Q: What does r2SCAN+rVV10 give for Sr3GeS4 (Pmmm)?
A: The electron mass (along b) is 0.083 m_e and the electron mass (along a) is 1.8 m_e.

Task: estimate the r2SCAN+rVV10 result for C7H11N3O2S (P-1).
Answer: electron mass (at 3° from a) 4.5 m_e and electron mass (at 3° from the normal to the ac plane) 36 m_e

Task: estimate the r2SCAN+U result for BaCaMn2O5 (P4/mmm).
Answer: electron mass (in the ab plane) 0.73 m_e

Q: What does r2SCAN+rVV10 give for Rb2ZnSbH (P21/m)?
A: The electron mass (along b) is 0.56 m_e, the electron mass (at 9° from [10−1]) is 0.68 m_e and the electron mass (at 10° from [101]) is 0.74 m_e.

Q: What does r2SCAN give for monoclinic terbium niobate?
A: The electron mass (at 4° from c) is 1.1 m_e, the electron mass (at 4° from the normal to the bc plane) is 1.9 m_e and the electron mass (along b) is 4.0 m_e.

Q: What does r2SCAN+rVV10 give for Rb2KNpCl8 (P2/m)?
A: The electron mass (along c) is 26 m_e.

Q: What does r2SCAN give for defect chalcopyrite zinc gallium selenide?
A: The electron mass (in the ab plane) is 0.17 m_e and the electron mass (along c) is 0.21 m_e.

Task: estimate the r2SCAN result for TlYP2S6 (P21).
Answer: electron mass (along b) 1.3 m_e, electron mass (at 12° from [10−1]) 1.3 m_e and electron mass (at 13° from [101]) 2.2 m_e

Q: What does r2SCAN+rVV10 give for SrB2Br8 (C2/c)?
A: The electron mass (at 10° from c) is 1.2 m_e, the electron mass (at 10° from the normal to the bc plane) is 1.8 m_e and the electron mass (along b) is 1.9 m_e.

Q: What does r2SCAN give for CaAgP (P4/nmm)?
A: The electron mass (in the ab plane) is 0.68 m_e and the electron mass (along c) is 0.58 m_e.

Task: estimate the r2SCAN result for YZr3F15 (C2/c).
Answer: electron mass (at 17° from c) 5.5 m_e, electron mass (at 17° from the normal to the bc plane) 11 m_e and electron mass (along b) 28 m_e

Q: What does r2SCAN+rVV10 give for C10H13NO3 (P-1)?
A: The electron mass (at 24° from [110]) is 2.0 m_e, the electron mass (at 8° from [1−10]) is 7.4 m_e and the electron mass (at 4° from the normal to the ab plane) is 15 m_e.

Q: What does r2SCAN+rVV10 give for C17H16ClNO (P21)?
A: The electron mass (along b) is 2.0 m_e and the electron mass (along a) is 10 m_e.

Task: estimate the r2SCAN+rVV10 result for LiLuP2S6 (C2/c).
Answer: electron mass (along b) 0.77 m_e, electron mass (along a) 0.95 m_e and electron mass (normal to the ab plane) 5.1 m_e

Task: estimate the r2SCAN+rVV10 result for KYHgS3 (Cmcm).
Answer: electron mass (along c) 0.30 m_e, electron mass (along a) 0.33 m_e and electron mass (along b) 0.54 m_e

Q: What does r2SCAN give for RaReH9 (P63/mmc)?
A: The electron mass (in the ab plane) is 2.1 m_e and the electron mass (along c) is 0.81 m_e.